Calculated properties

Task: estimate the r²SCAN result for amorphous Ga₂O₃ containing one interstitial O₂ molecule (defect charge state 0, spin-1 O₂ molecule, neither O metal-bound) (remark: a learned potential made the glass).
Answer: O-O bond length 1.204 Å, highest harmonic wavenumber of the defect's atoms, with the host held 1600 cm-1 and mean Bader charge of that O -0.03 e

Q: What does r²SCAN give for a self-trapped hole center in the peroxide configuration (q = +2) in a low-density (5.53 g/cm³) a-InGaZnO₄ model (charge +2, as a peroxide ion, with O bonded to Zn at 2.02 Å, In at 2.23 Å, Zn at 2.40 Å, and O bonded to Zn at 2.11 Å, Ga at 2.12 Å, Zn at 2.21 Å) (remark: a learned potential made the glass; the holes would rather be in the valence band)?
A: The O-O bond length is 1.506 Å, the highest harmonic wavenumber of the defect's atoms, with the host held is 835 cm-1 and the mean Bader charge of that O is -0.71 e.

Q: What does r²SCAN give for an interstitial O2 molecule in amorphous In-Ga-Zn oxide (In:Ga:Zn = 5:1:3) (charge -2, as a peroxide ion, with O bonded to In at 2.10 Å, In at 2.21 Å, and O bonded to In at 2.19 Å, In at 2.24 Å, In at 2.44 Å) (remark: a learned potential made the glass)?
A: The O-O bond length is 1.452 Å, the highest harmonic wavenumber of the defect's atoms, with the host held is 936 cm-1 and the mean Bader charge of that O is -0.71 e.

Task: estimate the r²SCAN result for self-localized holes in the peroxide configuration (q = +2) in an amorphous In-Ga-O network with 2 In to every 1 Ga (charge +2, as a peroxide ion, with O bonded to In at 2.12 Å, In at 2.32 Å, and O bonded to In at 2.14 Å, In at 2.19 Å) (remark: a learned potential made the glass).
Answer: O-O bond length 1.477 Å, highest harmonic wavenumber of the defect's atoms, with the host held 877 cm-1 and mean Bader charge of that O -0.69 e

Task: estimate the r²SCAN result for an interstitial O₂ molecule in a-GaZnO with Ga:Zn = 1:1 (charge 0, as a triplet O2 molecule, with O bonded to no metal, and O bonded to Zn at 2.39 Å) (remark: a learned potential made the glass).
Answer: O-O bond length 1.212 Å, highest harmonic wavenumber of the defect's atoms, with the host held 1524 cm-1 and mean Bader charge of that O -0.07 e

Task: estimate the r²SCAN result for an interstitial O2 molecule in amorphous In-Ga-Zn oxide (In:Ga:Zn = 2:1:2) (charge -1, as a superoxide ion, with O bonded to Ga at 2.12 Å, and O bonded to Zn at 2.06 Å, Zn at 2.37 Å) (remark: a learned potential made the glass).
Answer: O-O bond length 1.331 Å, highest harmonic wavenumber of the defect's atoms, with the host held 1144 cm-1 and mean Bader charge of that O -0.40 e

Q: What does r²SCAN give for an interstitial O2 molecule in amorphous In-Ga-Zn oxide (In:Ga:Zn = 2:1:1) (charge 0, as a triplet O2 molecule, with O bonded to In at 2.43 Å, and O bonded to no metal) (remark: a learned potential made the glass)?
A: The O-O bond length is 1.219 Å, the highest harmonic wavenumber of the defect's atoms, with the host held is 1458 cm-1 and the mean Bader charge of that O is -0.08 e.

Task: estimate the r²SCAN result for O at an interstitial site in amorphous In-Zn oxide (In:Zn = 5:1 at. ratio) (charge 0, as a peroxide ion, with O bonded to Zn at 1.95 Å, In at 2.36 Å, and O bonded to Zn at 2.12 Å, In at 2.15 Å) (remark: a learned potential made the glass).
Answer: O-O bond length 1.498 Å, highest harmonic wavenumber of the defect's atoms, with the host held 835 cm-1 and mean Bader charge of that O -0.71 e

Q: What does r²SCAN give for the self-trapped-hole peroxide state (q = +2) in a-In-Ga-Zn-O with In:Ga:Zn = 1:4:1 (charge +2, as a peroxide ion, with O bonded to Ga at 1.89 Å, Zn at 2.04 Å, Zn at 2.15 Å, and O bonded to Ga at 1.95 Å, Zn at 2.02 Å) (remark: a learned potential made the glass)?
A: The O-O bond length is 1.506 Å, the highest harmonic wavenumber of the defect's atoms, with the host held is 846 cm-1 and the mean Bader charge of that O is -0.71 e.

Task: estimate the r²SCAN result for an interstitial O₂ molecule in a-InZnO with In:Zn = 2:1 (charge -1, as a superoxide ion, with O bonded to In at 2.36 Å, Zn at 2.41 Å, and O bonded to Zn at 2.30 Å, In at 2.35 Å, Zn at 2.48 Å) (remark: a learned potential made the glass).
Answer: O-O bond length 1.337 Å, highest harmonic wavenumber of the defect's atoms, with the host held 1080 cm-1 and mean Bader charge of that O -0.43 e

Q: What does r²SCAN give for an interstitial O₂ molecule in a-InZnO with In:Zn = 1:2 (charge -2, as a peroxide ion, with O bonded to In at 2.21 Å, In at 2.27 Å, Zn at 2.45 Å, and O bonded to Zn at 2.10 Å, In at 2.30 Å, In at 2.34 Å) (remark: a learned potential made the glass)?
A: The O-O bond length is 1.475 Å, the highest harmonic wavenumber of the defect's atoms, with the host held is 882 cm-1 and the mean Bader charge of that O is -0.71 e.

Q: What does r²SCAN give for (O₂)_i in amorphous In–Ga–Zn–O (In:Ga:Zn = 4:2:3) (charge -2, as a peroxide ion, with O bonded to Ga at 1.98 Å, Zn at 2.01 Å, and O bonded to In at 2.24 Å, In at 2.29 Å, Zn at 2.31 Å) (remark: a learned potential made the glass)?
A: The O-O bond length is 1.471 Å, the highest harmonic wavenumber of the defect's atoms, with the host held is 875 cm-1 and the mean Bader charge of that O is -0.72 e.